Calculated properties

| Compound | Space group | Method | Result |
|---|---|---|---|
| RhPt4 | I4/m | DFT-r2SCAN | sizes of spin moments (with spin-orbit coupling, Rh) 0.84 μB; sizes of spin moments (with spin-orbit coupling, Pt) 0.27 μB; net spin moment (with spin-orbit coupling) 1.85 μB per formula unit |
| hexagonal Ba3IrN3 | P63/m, #176 | DFT-r2SCAN | sizes of spin moments (with spin-orbit coupling, Ir) 0.17 μB |